Computed values

formula	symmetry	system	method	remark	result
TaSi2	P6_222, No. 180	In solute, rich limits set by the pure elements or spontaneous vacancies, ignoring other compounds	optB86b-vdW on r²SCAN geometries	not checked against measurements	equilibrium interstitial diffusion activation energy Q in the Ta-rich limit, measured from its lowest-energy site 6.38 eV; equilibrium interstitial diffusion activation energy Q in the Si-rich limit, measured from its lowest-energy site 5.70 eV
TaC	Fm-3m, No. 225	Be solute, rich limits set by the pure elements or spontaneous vacancies, ignoring other compounds	PBEsol on r²SCAN geometries	not checked against measurements	equilibrium interstitial diffusion activation energy Q in the Ta-rich limit, measured from its lowest-energy site 4.45 eV; equilibrium interstitial diffusion activation energy Q in the C-rich limit, measured from its lowest-energy site 4.17 eV
MoN	Pnma, No. 62	V solute, rich limits set by the pure elements or spontaneous vacancies, ignoring other compounds	optB86b-vdW on r²SCAN geometries	not checked against measurements; the perfect host can distort, which makes this less sure; this route is in doubt	equilibrium interstitial diffusion activation energy Q in the Mo-rich limit, measured from its lowest-energy site 8.84 eV; equilibrium interstitial diffusion activation energy Q in the N-rich limit, measured from its lowest-energy site 9.92 eV
HfN	Fm-3m, No. 225	Pd solute, rich limits set by the pure elements or spontaneous vacancies, ignoring other compounds	DFT-r2SCAN	not checked against measurements	equilibrium interstitial diffusion activation energy Q in the Hf-rich limit, measured from its lowest-energy site 6.71 eV; equilibrium interstitial diffusion activation energy Q in the N-rich limit, measured from its lowest-energy site 7.60 eV